{"formula": "amorphous HfO2 surface at a coverage of 6.7 F atoms per nm²", "case": "N atom (bonded to N) of intact adsorbed N2O, adsorbed at an areal density of 0.84/nm²", "xc": "r²SCAN+rVV10", "remark": "one small patch, and a learned potential made the glass; the surface is metastable, as it has a lower form", "N–N bond length [Å]": 1.12, "Δz above the uppermost heavy atom of the adsorbate-free surface [Å]": 1.0}